Simulation summary

CaSiF6 (space group R-3) | r2SCAN+U, scaled to measurement | energy of Mn²⁺'s emission from r2SCAN+U 2.38 eV
(CO2)(TeF6) (space group P-1), (012) surface | r2SCAN+rVV10 | surface energy 0.11 J/m2
Rb3Sr5Ru4MoRe3O32 (space group P-4) | DFT-r2SCAN | volume 15.8 Å³/atom
orthorhombic YTh2GeSi4 (space group Cmcm, No. 63) | DFT-HSE06 | formation energy -0.73 eV/atom
tetragonal MgInGaS4 (space group P4122, No. 91) | DFT-r2SCAN | net magnetic moment 0.00 μB/atom
tetragonal Mg2Pt4As (space group P4/mmm, No. 123) | DFT-r2SCAN | formation energy -0.60 eV/atom
(010) triclinic La2IrTa3O12 surface (space group P-1, No. 2) | DFT-r2SCAN | ionization energy 4.97 eV
rhombohedral SrGeF6 (space group R-3, No. 148) | DFT-r2SCAN | hole self-trapping energy 1.61 eV | depth of the self-trapped hole's level 4.21 eV | hole hopping barrier 0.10 eV
tetragonal CaTh3C2 (space group I4/mmm, No. 139), face: (0 0 1) | DFT-r2SCAN | mean surface energy of the equilibrium shape 0.91 J/m² | share of the equilibrium shape on its main form of face 27 % | flatness of the equilibrium shape 1 | elongation of the equilibrium shape 1.07 | sphericity of the equilibrium shape 0.94 | formation energy of a 5 nm particle 0.056 eV per atom
hexagonal Mg2ZnN2 (space group P63/mmc, No. 194) | DFT-r2SCAN | net magnetic moment 0.00 μB/atom
Sr2Ca3V3O13 (space group P1) | r2SCAN+rVV10 | formation energy -3.08 eV/atom
Ba2Pt9Si5Sb (space group C2) | DFT-PBEsol | net magnetic moment 0.00 μB/atom
TaNi5PoSe (space group Cmmm) | r2SCAN+rVV10 | net magnetic moment 0.00 μB/atom
(001) tetragonal CaCo2P2 surface (space group I4/mmm, No. 139) | RPBE | adsorption energy of H by RPBE -0.10 eV | adsorption energy of N by RPBE -0.77 eV | adsorption energy of H less that of N by RPBE 0.67 eV
triclinic WF5 (space group P-1, No. 2) | r2SCAN+rVV10 | volume 13.2 Å³/atom
orthorhombic TaNiB (space group Cmcm, No. 63) | DFT-PBEsol | net magnetic moment 0.00 μB/atom